First-principles data

Compound, Space group, System, Method, Remark, Result
Zr2O, P312, -, PBEsol, -, theoretical band-gap energy 0.0 eV
cementite-type triiron boride, -, (011) face, RPBE, "on (011), next to Fe", "final-state energy EFS for H₂ dissociation (adjacent fragments, RPBE) -1.12 eV"
orthorhombic SrIrO₃, -, (101) face, r2SCAN, -, surface energy per unit area 1.3 J/m²
CdZn₂Te₃, Cc, -, HSE06, -, theoretical band-gap energy 2.0 eV